First-principles data

Calculations on the gas-phase dissociation SiCpMe3 → SiCpMe2 + CH3 with ωB97M-V//ωB97X-D3(BJ) (remark: not checked against measurements) yield a bond dissociation energy at 0 K of 4.02 eV.